DFT results

formula & system & functional & remark & in-plane surface stress τ in the direction of the 5.23 Å cell vector (positive in tension) [N/m] & tension-positive surface stress at right angles to the cell's 5.23 Å side [N/m] & absolute shear surface stress along the 5.23 Å lattice vector [N/m] \\
\hline
free-standing (100) slab of monoclinic (P21/c) ZrO2 with 6 cation layers & adsorbate density 1 H2O/28 Å² on each face & r2SCAN+rVV10 & not checked against measurements & 1.01 & -0.07 & 0.01 \\